DFT results

formula; system; functional; remark; result
a-InGaZnO₄ obtained at a quenching rate of 270 K ps⁻¹; In atom (bonded to 5 O at 2.09 to 2.20 Å), defect-free, melt-quenched sample 6; HSE06 on r2SCAN geometries; "such values missed their lab check, which had only other elements; a learned potential made the glass"; nuclear quadrupole interaction constant C_Q(¹¹⁵In) 183 MHz
ring-opening reaction of cyclo[CCCH(O)CCHCH]* to adsorbed CCHCHCCCHO over Mo(111); -; rev-vdW-DF2; -; "breaking C–C bond length in the transition state 1.94 Å; ν_imag of the transition state (magnitude, slab frozen) 216 1/cm; net Bader charge of the adsorbate at the transition state -2.55 e; ZPE correction to Ea,fwd -0.06 eV"